Computed values

In2AlP2As (I-4m2)
functional: SG4
electron band mass: 0.08 m_e

orthorhombic Y2S2Se (#71)
functional: GGA-PBEsol
electron band mass: 0.42 m_e

K2HgTe2 (I4/mmm)
functional: LDA
electron band mass: 0.29 m_e

monoclinic Pb4At5I3 (#8)
functional: rVV10
electron band mass: 0.23 m_e

MgSbAs (Pna21)
functional: GGA-PBEsol
electron band mass: 0.43 m_e

CdZn2STeSe (C2)
functional: HLE17
electron band mass: 0.16 m_e

TlSbF6 (C2/m)
functional: GGA-PBEsol
remark: doubtful
electron band mass: 1.02 m_e

NaBaHgAs (F-43m)
functional: GGA-PBEsol
electron band mass: 0.17 m_e

BaZnSbH (P3m1)
functional: GGA-PBEsol
electron band mass: 0.17 m_e

BaAu2SiSe4 (I222)
functional: TM
electron band mass: 0.28 m_e

Zn4SeSPo2 (I-4)
functional: r²SCAN
electron band mass: 0.07 m_e

rhombohedral Mg2CdTeO6 (#146)
functional: r2SCAN-L
electron band mass: 0.35 m_e

monoclinic GeSeSO8 (#8)
functional: PBEsol+D3(BJ)
electron band mass: 0.70 m_e

orthorhombic Bi2OTe2 (#36)
functional: GGA-PBEsol
remark: doubtful
electron band mass: 0.19 m_e

trigonal TiSi2C3 (#156)
functional: GGA-PBEsol
remark: doubtful
electron band mass: 1.00 m_e

monoclinic RbCsI2Se6 (#6)
functional: TASK
electron band mass: 0.42 m_e